Calculated properties

When 3R-CaGe₂ (R3̄m, no. 166) is calculated with rev-vdW-DF2, the density is 4.30 g/cm³, the energy above competing phases is -43 meV/atom and the states at Fermi level is 0.17 per eV per atom.

We ran r2SCAN on TiTa₃ (Amm2, no. 38) and found that its density is 13.76 g/cm³, its energy above competing phases is 45 meV/atom, its cohesive energy is 7.10 eV/atom and its states at Fermi level is 1.21 per eV per atom.

We ran r2SCAN on BaIn2O4 (P63) and found that its density is 5.53 g/cm³, its energy above competing phases is 139 meV/atom and its cohesive energy is 4.63 eV/atom.

We ran r2SCAN on Rh₄SnSb₁₂ (Im3̄, no. 204) and found that its density is 8.03 g/cm³, its energy above competing phases is 76 meV/atom, its cohesive energy is 3.59 eV/atom and its states at Fermi level is 0.32 per eV per atom.

When Ti₅Os (Cmmm, no. 65) is calculated with r2SCAN, the density is 7.28 g/cm³, the energy above competing phases is 30 meV/atom, the cohesive energy is 5.52 eV/atom and the states at Fermi level is 1.10 per eV per atom.

We ran r2SCAN+U on SrCoRuO₅ (C2/c, no. 15) and found that its density is 5.28 g/cm³ and its energy above competing phases is 38 meV/atom.

We ran r2SCAN on Na₃GeTaSi₃O₁₂ (Ia3̄, no. 206) and found that its density is 4.70 g/cm³, its energy above competing phases is 17 meV/atom and its cohesive energy is 5.83 eV/atom.

When Ag2SiS3 (P21/c) is calculated with r2SCAN+rVV10, the density is 4.49 g/cm³, the energy above competing phases is 7 meV/atom and the cohesive energy is 3.85 eV/atom. As measured, it has a density of 4.3988 g/cm³ (monoclinic, calculated from X-ray cell).

We ran r2SCAN+D4 on Sb3AsTe6 (Cm) and found that its density is 6.26 g/cm³ and its energy above competing phases is 12 meV/atom.

We ran r2SCAN on Sn₂Te₅ (C2/m, no. 12) and found that its density is 6.26 g/cm³, its energy above competing phases is 74 meV/atom, its cohesive energy is 2.63 eV/atom and its states at Fermi level is 0.33 per eV per atom.

When GdCu₂O₄ (C2/c, no. 15) is calculated with r2SCAN+U, the density is 7.41 g/cm³ and the energy above competing phases is -42 meV/atom.

When Sr₂BeSi₂O₇ (P4̄2₁m, no. 113) is calculated with r2SCAN, the density is 3.90 g/cm³, the energy above competing phases is 2 meV/atom and the cohesive energy is 6.27 eV/atom.

When Ba2Ca(BO3)2 (C2/m) is calculated with r2SCAN, the density is 4.72 g/cm³, the energy above competing phases is -35 meV/atom and the cohesive energy is 6.34 eV/atom.

When AgZn₂GaS₄ (I4̄2m, no. 121) is calculated with r2SCAN, the density is 4.42 g/cm³, the energy above competing phases is 10 meV/atom and the cohesive energy is 3.34 eV/atom.

We ran r2SCAN on ZnGa₁₀O₁₆ (R3m, no. 160) and found that its density is 6.04 g/cm³, its energy above competing phases is 23 meV/atom and its cohesive energy is 4.83 eV/atom.

When Li4Ba3As4 (Immm) is calculated with r2SCAN+rVV10, the density is 4.66 g/cm³, the energy above competing phases is -7 meV/atom and the cohesive energy is 3.44 eV/atom.

When thortveitite-type Mn₂V₂O₇ is calculated with r2SCAN+U, the density is 3.84 g/cm³ and the energy above competing phases is -16 meV/atom. In experiments on it, the density is 3.79 g/cm³ (thortveitite type, pycnometry).

We ran r2SCAN on BiGaTeO₆ (P312, no. 149) and found that its density is 7.21 g/cm³, its energy above competing phases is -19 meV/atom and its cohesive energy is 4.20 eV/atom.

When SmThN₂ (R3̄m, no. 166) is calculated with r2SCAN, the density is 10.17 g/cm³, the energy above competing phases is 6 meV/atom and the states at Fermi level is 0.29 per eV per atom.

When AuGaTeS (Cc, no. 9) is calculated with r2SCAN+rVV10, the density is 7.04 g/cm³, the energy above competing phases is 98 meV/atom and the cohesive energy is 3.46 eV/atom.

When InAl₂As₃ (Cc, no. 9) is calculated with r2SCAN+rVV10, the density is 4.48 g/cm³, the energy above competing phases is 3 meV/atom and the cohesive energy is 3.74 eV/atom.

When YCuAs₂ (P4/nmm, no. 129) is calculated with r2SCAN, the density is 6.70 g/cm³, the energy above competing phases is -22 meV/atom, the cohesive energy is 4.37 eV/atom and the states at Fermi level is 0.21 per eV per atom.

We ran r2SCAN+U+rVV10 on NbVO₅ (P4/n, no. 85) and found that its density is 4.16 g/cm³ and its energy above competing phases is -18 meV/atom.

When Ra8In8O19 (Cm) is calculated with r2SCAN, the density is 7.96 g/cm³, the energy above competing phases is 19 meV/atom and the cohesive energy is 4.61 eV/atom.

We ran r2SCAN on TaGe (Pnma) and found that its density is 12.70 g/cm³, its energy above competing phases is 264 meV/atom, its cohesive energy is 5.99 eV/atom and its states at Fermi level is 0.67 per eV per atom.

We ran r2SCAN on La₂ZnO₄ (Pnma, no. 62) and found that its density is 5.61 g/cm³, its energy above competing phases is 37 meV/atom and its cohesive energy is 6.02 eV/atom.

When BiInTe₂ (R3̄m, no. 166) is calculated with r2SCAN+rVV10, the density is 7.33 g/cm³, the energy above competing phases is 44 meV/atom, the cohesive energy is 2.84 eV/atom and the states at Fermi level is 0.03 per eV per atom.

We ran r2SCAN on La₂Rh₃Ga₅ (Ibam, no. 72) and found that its density is 8.21 g/cm³, its energy above competing phases is -3 meV/atom, its cohesive energy is 4.70 eV/atom and its states at Fermi level is 0.46 per eV per atom.

When NbV₂C (Cmcm, no. 63) is calculated with r2SCAN, the density is 7.25 g/cm³, the energy above competing phases is 27 meV/atom, the cohesive energy is 6.27 eV/atom and the states at Fermi level is 0.43 per eV per atom.

We ran revTPSS on TcIn (I4/mmm, no. 139) and found that its density is 9.61 g/cm³ and its states at Fermi level is 0.51 per eV per atom.

When HoCd₂ (P6/mmm, no. 191) is calculated with r2SCAN, the density is 9.08 g/cm³, the energy above competing phases is -27 meV/atom and the states at Fermi level is 0.64 per eV per atom.

We ran r2SCAN on Na₇Ti₁₃O₂₆ (P1̄, no. 2) and found that its density is 3.62 g/cm³, its energy above competing phases is 41 meV/atom and its cohesive energy is 6.05 eV/atom.